Calculated properties

compound	symmetry	theory	powder SHG coefficient [pm/V]	max. d$_{SHG}$ (all polarizations parallel) [pm/V]	Miller's rule coefficient Δ [pm/V]
orthorhombic MgHg$_2$S$_3$	Cmc2$_1$, No. 36	DFT-r2SCAN	17.1	29.2	0.116